Calculated properties

orthorhombic N6Nb5Ta in Pmm2; PET-OMat-S (machine-learned potential); lowest optical phonon frequency at Γ (imaginary shown as negative) 143.4 1/cm
hexagonal ordered CaS0.5Se0.5 in P-6m2; GGA-PBE; lowest optical phonon frequency at Γ (imaginary shown as negative) 100.9 1/cm
YScBN3 in Imm2; MACE-MPA-0 (machine-learned potential); lowest optical phonon frequency at Γ (imaginary shown as negative) -694.4 1/cm
trigonal C2Si in P3m1; CHGNet 0.3.0 (machine-learned potential); lowest optical phonon frequency at Γ (imaginary shown as negative) 181.8 1/cm
tetragonal ordered W0.75Mo0.25O3 in P4; MACE-MPA-0 (machine-learned potential); lowest optical phonon frequency at Γ (imaginary shown as negative) -100.5 1/cm
Ta2WPtSi4 in Pm; PET-OMat-S (machine-learned potential); lowest optical phonon frequency at Γ (imaginary shown as negative) 60.46 1/cm
tetragonal AlCu3Zn2 in P4/mmm; PET-OMat-S (machine-learned potential); lowest optical phonon frequency at Γ (imaginary shown as negative) 103.7 1/cm
ZrNiH2 in Cmmm; PET-OMat-S (machine-learned potential); lowest optical phonon frequency at Γ (imaginary shown as negative) -550.0 1/cm
tetragonal GeIrRuSi in P4mm, -0.5% biaxial strain in the (001) plane; GGA-PBEsol; lowest optical phonon frequency at Γ (imaginary shown as negative) 50.33 1/cm
cubic Ba2O6PbSn in Fm-3m, +2% biaxial strain in the (001) plane; PET-MAD-S 1.6+D3(BJ) (machine-learned potential); lowest optical phonon frequency at Γ (imaginary shown as negative) -107.9 1/cm
tetragonal ordered Si0.75Sn0.25 in P-4m2, +1.6% biaxial strain in the (001) plane, other dimensions held; r2SCAN meta-GGA; lowest optical phonon frequency at Γ (imaginary shown as negative) 111.2 1/cm
tetragonal ordered In0.5Sc0.5N in P-4m2; PET-OMAD-S (machine-learned potential); lowest optical phonon frequency at Γ (imaginary shown as negative) 154.8 1/cm
hexagonal Ag2Ba2CSe in P-6m2; PET-MAD-S 1.6 (machine-learned potential); lowest optical phonon frequency at Γ (imaginary shown as negative) 26.40 1/cm
IrAgCu2 in P2/m; PET-OMat-S (machine-learned potential); lowest optical phonon frequency at Γ (imaginary shown as negative) 68.02 1/cm
tetragonal strontium titanium trioxide in P4mm, +1.6% biaxial strain in the (001) plane, other dimensions held; r2SCAN meta-GGA; lowest optical phonon frequency at Γ (imaginary shown as negative) -170.1 1/cm
Cd4Zn3S7 in Imm2; PET-OMAD-S+D3(BJ) (machine-learned potential); lowest optical phonon frequency at Γ (imaginary shown as negative) 34.33 1/cm
YAu3 in Pm-3m; GGA-PBEsol; lowest optical phonon frequency at Γ (imaginary shown as negative) 61.19 1/cm
tetragonal ordered Hf0.5Zr0.5N in P4/mmm, +3% biaxial strain in the (001) plane; GGA-PBEsol; lowest optical phonon frequency at Γ (imaginary shown as negative) 164.5 1/cm
tetragonal Au2NdSn2 in I4/mmm; MACE-MPA-0 (machine-learned potential); lowest optical phonon frequency at Γ (imaginary shown as negative) -43.58 1/cm
trigonal ordered Mg0.5Zn0.5S0.5Se0.5 in P3m1; GGA-PBE; lowest optical phonon frequency at Γ (imaginary shown as negative) 60.69 1/cm
orthorhombic ordered Si0.5Ge0.5 in Amm2, +2.4% biaxial strain in the (100) plane, other dimensions held; GFN1-xTB (tight binding); lowest optical phonon frequency at Γ (imaginary shown as negative) 66.57 1/cm
hexagonal CN2TiW2 in P-6m2; PET-OMat-S (machine-learned potential); lowest optical phonon frequency at Γ (imaginary shown as negative) 139.9 1/cm
trigonal ordered Si0.25Ge0.75 in P3m1; GFN1-xTB (tight binding); lowest optical phonon frequency at Γ (imaginary shown as negative) 46.49 1/cm
rhombohedral Cd4SeTe6Zn3 in R3m; Stillinger-Weber (force field); lowest optical phonon frequency at Γ (imaginary shown as negative) 21.83 1/cm